GGA-PBE predicts that VTi2HfO8 (space group Pmmm, No. 47) (+3.6% shear strain between [010] and [001]) has a ⟨dNN⟩ of 1.972 Å, a d_min(Ti–first shell) of 1.944 Å and a longest Ti–neighbour distance in the first coordination sphere of 2.053 Å.
GGA-PBEsol gives sodium metasilicate (Na2SiO3) (space group Cmc21, No. 36) (+2.4% biaxial strain in the (010) plane, other dimensions held) a ⟨dNN⟩ of 1.869 Å, a d_min(Si–first shell) of 1.618 Å and a longest Si–neighbour distance in the first coordination sphere of 1.700 Å.
r2SCAN meta-GGA predicts that V2Ti2Si3Ge (space group Pm, No. 6) (+2.4% uniaxial strain along [100], other dimensions held) has a ⟨dNN⟩ of 2.482 Å, a d_min(Ti–first shell) of 2.538 Å and a longest Ti–neighbour distance in the first coordination sphere of 2.834 Å.
GGA-PBEsol gives Na2Cu2TeO6 (space group C2/m) (+1.5% uniaxial strain along [001], other dimensions held) a ⟨dNN⟩ of 2.013 Å, a d_min(Cu–first shell) of 1.957 Å and a longest Cu–neighbour distance in the first coordination sphere of 1.981 Å.
GGA-PBE gives PtRhO4 (space group Pmmm, No. 47) (+2.4% biaxial strain in the (001) plane, other dimensions held) a ⟨dNN⟩ of 2.018 Å, a d_min(Rh–first shell) of 1.993 Å and a longest Rh–neighbour distance in the first coordination sphere of 2.052 Å.
GGA-PBE predicts that beta-tantalum (space group P42/mnm, No. 136) (+1% biaxial strain in the (001) plane, other dimensions held) has a ⟨dNN⟩ of 2.753 Å, a d_min(Ta–first shell) of 2.664 Å and a longest Ta–neighbour distance in the first coordination sphere of 3.401 Å.
r2SCAN meta-GGA predicts that an isolated sheet of Sn3TaSe8 (+2% biaxial strain in its plane) has a ⟨dNN⟩ of 2.662 Å, an out-of-plane distance between the outermost atoms of 3.082 Å, a d_min(Sn–first shell) of 2.711 Å and a longest Sn–neighbour distance in the first coordination sphere of 2.776 Å.
GGA-PBEsol gives Ni3Pb2S2 (space group R-3m) (on the lattice of Rh3Pb2S2) a ⟨dNN⟩ of 2.362 Å and an avg. NN distance at the Ni site (2 neighbors) of 2.170 Å.
GGA-PBEsol gives an isolated sheet of GaInSe2 (+1.5% biaxial strain in its plane) a ⟨dNN⟩ of 2.567 Å, an out-of-plane distance between the outermost atoms of 5.038 Å, a d_min(Se–first shell) of 2.522 Å and a longest Se–neighbour distance in the first coordination sphere of 2.620 Å.
PBE+D3(BJ) gives Ti2Se3Te (space group P3m1, No. 156) (+1% biaxial strain in the (0001) plane, other dimensions held) a ⟨dNN⟩ of 2.601 Å, a d_min(Ti–first shell) of 2.528 Å and a longest Ti–neighbour distance in the first coordination sphere of 2.800 Å.
GGA-PBE gives TiScN2 (space group Pmmn, No. 59) (on the lattice of ScInN2) a ⟨dNN⟩ of 2.262 Å and an avg. NN distance at the Ti site (6 neighbors) of 2.271 Å.
r2SCAN meta-GGA gives CdAs2 (space group I4122) (+2% biaxial strain in the (001) plane, other dimensions held) a ⟨dNN⟩ of 2.554 Å, a d_min(As–first shell) of 2.450 Å and a longest As–neighbour distance in the first coordination sphere of 2.762 Å.
GGA-PBEsol predicts that TiSiC2 (space group P63mc, No. 186) (-3% biaxial strain in the (0001) plane, other dimensions held) has a ⟨dNN⟩ of 1.880 Å, a d_min(Ti–first shell) of 1.934 Å and a longest Ti–neighbour distance in the first coordination sphere of 2.067 Å.
GGA-PBE predicts that Ru3VZr2Si3 (space group Amm2, No. 38) (+3.6% shear strain between [100] and [010]) has a ⟨dNN⟩ of 2.511 Å, a d_min(V–first shell) of 2.529 Å and a longest V–neighbour distance in the first coordination sphere of 3.054 Å.
GGA-PBEsol gives Pt2PdFe (space group Pmmm, No. 47) (+1.5% shear strain between [010] and [100]) a ⟨dNN⟩ of 2.688 Å, a d_min(Pt–first shell) of 2.688 Å and a longest Pt–neighbour distance in the first coordination sphere of 2.728 Å.
GGA-PBEsol predicts that Ni2PtTiSi4 (space group Pm, No. 6) (on the lattice of HfPtNi2Si4) has a ⟨dNN⟩ of 2.354 Å and an avg. NN distance at the Ti site (16 neighbors) of 3.036 Å.
GGA-PBE gives an isolated sheet of SnNbTe4 a ⟨dNN⟩ of 2.838 Å, an out-of-plane distance between the outermost atoms of 3.511 Å, a lattice parameter a of 3.758 Å, a b-axis lattice constant of 7.414 Å and an avg. NN distance at the Te site (3 neighbors) of 2.910 Å.
r2SCAN+D3(BJ) predicts that W3NbSe8 (space group Pmm2, No. 25) (-3% uniaxial strain along [100], other dimensions held) has a ⟨dNN⟩ of 2.525 Å, a d_min(Se–first shell) of 2.521 Å and a longest Se–neighbour distance in the first coordination sphere of 2.586 Å.
r2SCAN meta-GGA predicts that strontium hafnate (SrHfO3) (space group I4/mcm, No. 140) (on the lattice of SrRuO3) has a ⟨dNN⟩ of 2.100 Å and an avg. NN distance at the Hf site (6 neighbors) of 2.007 Å.
r2SCAN meta-GGA gives an isolated sheet of aluminum iodide (AlI3) (+1% biaxial strain in its plane) a ⟨dNN⟩ of 2.772 Å, an out-of-plane distance between the outermost atoms of 3.171 Å, a d_min(I–first shell) of 2.772 Å and a longest I–neighbour distance in the first coordination sphere of 2.772 Å.
GGA-PBE predicts that Al2InP3 (space group Imm2, No. 44) (on the lattice of InAl2As3) has a ⟨dNN⟩ of 2.500 Å and an avg. NN distance at the P site (4 neighbors) of 2.545 Å.
GGA-PBEsol gives Ta3Nb2Ru5 (space group P4/mmm) (-3% biaxial strain in the (110) plane, other dimensions held) a ⟨dNN⟩ of 2.628 Å, a d_min(Ru–first shell) of 2.604 Å and a longest Ru–neighbour distance in the first coordination sphere of 3.185 Å.
GGA-PBE predicts that Ba6GeN2Te (space group P-6m2, No. 187) (+1% biaxial strain in the (0001) plane, other dimensions held) has a ⟨dNN⟩ of 2.935 Å, a d_min(N–first shell) of 2.698 Å and a longest N–neighbour distance in the first coordination sphere of 2.720 Å.
GGA-PBE gives Zr2VN3 (space group I4/mmm, No. 139) (on the lattice of HfZr2N3) a ⟨dNN⟩ of 2.206 Å and an avg. NN distance at the V site (6 neighbors) of 2.279 Å.
GGA-PBEsol predicts that GeSbCl (space group P3m1, No. 156) (on the lattice of SnSbCl) has a ⟨dNN⟩ of 2.890 Å and an avg. NN distance at the Ge site (6 neighbors) of 2.978 Å.
GGA-PBE predicts that Sn7C (space group P-43m, No. 215) (-4.5% biaxial strain in the (001) plane, other dimensions held) has a ⟨dNN⟩ of 2.454 Å, a d_min(C–first shell) of 2.258 Å and a longest C–neighbour distance in the first coordination sphere of 2.258 Å.
r2SCAN meta-GGA predicts that h-yttrium orthoferrite (space group P63/mmc, No. 194) (+4.5% biaxial strain in the (0001) plane, other dimensions held) (remark: not the ground state) has a ⟨dNN⟩ of 2.057 Å, a d_min(Y–first shell) of 2.350 Å and a longest Y–neighbour distance in the first coordination sphere of 2.350 Å.
GGA-PBE predicts that FeCo2Ni (space group P3m1) (on the lattice of IrCo2Ni) has a ⟨dNN⟩ of 2.508 Å and an avg. NN distance at the Fe site (12 neighbors) of 2.600 Å.
GGA-PBE predicts that a sheet of WMoTe4 has a ⟨dNN⟩ of 2.737 Å, an out-of-plane distance between the outermost atoms of 3.625 Å, a lattice parameter a of 3.556 Å, a b-axis lattice constant of 6.161 Å and an avg. NN distance at the Te site (3 neighbors) of 2.738 Å.
r2SCAN meta-GGA gives Ge3SiO8 (space group P2/m, No. 10) (+2% biaxial strain in the (100) plane, other dimensions held) a ⟨dNN⟩ of 1.858 Å, a d_min(Si–first shell) of 1.809 Å and a longest Si–neighbour distance in the first coordination sphere of 1.841 Å.
GGA-PBEsol gives In5P4Sb (space group R3m, No. 160) (-3% biaxial strain in the (0001) plane, other dimensions held) a ⟨dNN⟩ of 2.529 Å, a d_min(P–first shell) of 2.492 Å and a longest P–neighbour distance in the first coordination sphere of 2.520 Å.
GGA-PBE gives an isolated sheet of ScSbSeTe2 (-0.5% uniaxial strain along a shortest lattice vector) a ⟨dNN⟩ of 2.905 Å, an out-of-plane distance between the outermost atoms of 6.907 Å, a d_min(Sb–first shell) of 2.962 Å, a longest Sb–neighbour distance in the first coordination sphere of 3.071 Å and a resulting in-plane strain in the transverse direction of 0.119 %.